Calculated properties

Co$_8$Fe$_4$AlSi$_3$ in Pm$\bar{3}$m was studied in r2SCAN-L, where its net magnetization equals 1.41 Bohr magnetons per atom.